Compound & Space group & Functional & Atomic volume [Å³/atom] \\
\hline
ordered Mg$_{0.4}$Cd$_{0.4}$Hg$_{0.2}$Te$_{0.2}$Se$_{0.8}$ & No. 5 & GGA-PBEsol & 28.7 \\